Calculated properties

## Mg2Hf2SbAs (space group Cmcm)
optB88-vdW results
remark: doubtful: it includes the strain energy of another functional's geometry
energy relative to the composition-weighted average of MgHfSb and MgHfAs in their I4/mmm forms: 18.53 meV atom⁻¹